Simulation summary

When Sr3As2 [Immm] is calculated with HISS, the calculated band gap is 0.79 eV.